First-principles data

1. Mg-Zn-Al compound Mg2Zn3Al2, (010)-oriented film, slab thickness of about 10 Å, indexed in the ordered cell, Mg atoms nearest the surface replaced with Ag: DFT (r2SCAN) theoretical VBM–CBM gap 0.00 eV
2. Cd3 S3 Se2 Zn2 (100) surface (space group Imm2), 6.0-Å-thick slab: HISS theoretical VBM–CBM gap 2.76 eV